r2SCAN with HSE06 band edges gives Ca-site Na (NaCa) in CaP2O6 (space group Cc, monoclinic) (4a site, fractional coordinates 0, 0.05, 0, growth limit where the defect forms most readily) (remark: further charges may be stable) a formation energy in the 0 charge state with the Fermi level at the valence band maximum of 1.46 eV and a formation energy in the -1 charge state with the Fermi level at the valence band maximum of 3.48 eV.

HSE06 gives the (100) surface of Ca3Ga2Ge4O14 (space group C2) (ending in O over Ca, from the bulk band edges) an ionization energy of 8.6 eV.

r2SCAN with HSE06 band edges predicts that Sr-site Li (LiSr) in ordered Sr0.25Ca0.75O (space group Pm-3m, cubic) (remark: further charges may be stable) has a number of singly occupied orbitals in the 0 charge state of 1 and a number of singly occupied orbitals in the -1 charge state of 0.00.

HSE06 predicts that interstitial N (N_i) diffusion in rhombohedral LiTaO3 (space group R3c, rhombohedral) (q=-3) has a migration energy (Em) for three-dimensional transport of 1.36 eV.

r2SCAN with HSE06 band edges gives an interstitial H atom (H_i) in sodium cadmium uranium nitride Na4CdU3N8 (space group R-3m, rhombohedral) (at the defect's most favorable μ limit) a formation energy in the +1 charge state with the Fermi level at the valence band maximum of -0.54 eV, a formation energy in the 0 charge state with the Fermi level at the valence band maximum of 1.24 eV and a formation energy in the -1 charge state with the Fermi level at the valence band maximum of 3.37 eV.

r2SCAN+rVV10 with HSE06 band edges gives Ge-site As (AsGe) in rhombohedral GeTe (at the defect's most favorable μ limit) an E_form (EF at midgap) of 0.60 eV.

r2SCAN gives the (2 0 -1) face of barium gallium silicide Ba3Ga4Si2 (space group C2/m, monoclinic) (outermost layer Ba, subsurface Ga) a WF of 2.3 eV.

r2SCAN gives Zn3WN4 (space group Pmn21) an average volume per atom of 12 Å3/atom.

r2SCAN+U gives the (01-12) face of indium molybdenum oxide InMoO4 (space group P-3m1, trigonal) (outermost layer 2 O, subsurface O) an ESS − EV (filled surface states) of 0.56 eV, an E_CBM − ESS (lowest unoccupied surface state) of 0.52 eV and a directionally averaged tensile surface stress of -0.3 N/m.

r2SCAN with HSE06 band edges gives N on O's site in Mg2TiO4 (space group P4122) (site 8d at 0.26 0.48 0.98, in the growth that favours it most) (remark: further charges may be stable) an E_form (EF at midgap) of 2.24 eV.

r2SCAN gives the (1 0 1) face of Zr8Sn intermetallic (space group I4/mmm, tetragonal) (outermost layer a half-occupied layer of Zr, subsurface 3 Zr and, on the other side, outermost layer a half-occupied layer of Zr, subsurface Zr2Sn) an average surface energy of 1.76 J/m^2 and a tensile surface stress averaged over both faces and all in-plane directions of 1.4 N/m.

PBE0 predicts that a Ga vacancy next to Ga-site Be (VGa–BeGa) in β-Ga2O3 (space group C2/m, monoclinic) (remark: Be_Ga–v_Ga(-4) may not be converged; Be_Ga–v_Ga can rearrange into a lower defect; v_Ga can rearrange into a lower defect) has an E_bind (energy cost of separating the pair) for Be_Ga⁻¹ + V_Ga⁻³ -> (Be_Ga-V_Ga)⁻⁴ of -0.86 eV.